First-principles data

We ran DFT (r2SCAN) on a neutral S vacancy in SnMo6S8 [R-3] and found that its change of the net moment by a vacancy is 0.00 μB.
We ran DFT (r2SCAN) on Pt$_{3}$In$_{2}$ [No. 62] and found that its shear modulus is 50 GPa and its Young's modulus is 137 GPa.
We ran DFT (r2SCAN) on RbUN$_{2}$F [No. 123] and found that its density is 7.39 g/cm³, its energy above competing phases is 255 meV/atom and its cohesive energy is 5.16 eV/atom.
We ran DFT (r2SCAN) on RbAc$_{5}$P$_{4}$Te$_{2}$ [No. 164] and found that its bulk modulus is 48 GPa.
When HgGaO$_{2}$ [No. 12] is calculated with r2SCANh, the theoretical least direct gap is 1.95 eV, the theoretical band gap with spin-orbit coupling is 0.18 eV, the density is 9.02 g/cm³ and the energy above competing phases is 159 meV/atom.
When NaIr$_{4}$Si$_{4}$ [No. 123] is calculated with DFT (r2SCAN), the net magnetic moment is 0.00 μB per atom.
When the (001) surface plane of TbOs$_{2}$P [No. 14] is calculated with DFT (r2SCAN), the surface energy is 1.65 J/m².
We ran hybrid DFT (HSE06) on Ho$_{2}$MgGeO$_{6}$ [No. 26] and found that its static dielectric constant is 12.4.